## low-cristobalite SiO2(101) (single-silanol coverage: 4.9 nm⁻²), band of the rock of CH3 bonded to N (mixed with the antisymmetric deformation of CH3 bonded to N; the highest in wavenumber of 3 such; 3 modes per cell) at the reacting site after the step B-O-H* + Hf(NMe2)4 → B-O-Hf(NMe2)3* + HNMe2 (earlier: BCl3 binds at O-H and loses Cl as HCl, then H2O replaces the grafted group's Cl with OH, releasing HCl (twice)), 1.6 nm² cell
r²SCAN+rVV10 results
remark: such values missed their lab check in r2SCAN+rVV10; the product may have lower forms
intensity-weighted band centre (harmonic): 1274 cm^-1

## the reaction HCHO* → HCO* + H* on Ru(0001) precovered with 1.3 dmbd per nm², 1.59 nm² cell, dmbd: 2,3-dimethylbutadiene
harmonic transition-state theory on optB88-vdW//rev-vdW-DF2 results
remark: the same calculation in rev-vdW-DF2 missed its lab check on clean surfaces' barriers; an adsorbed state may be short-lived
log10 of the reverse rate constant in s⁻¹ at 300 °C, per site at unit coverages: 9.5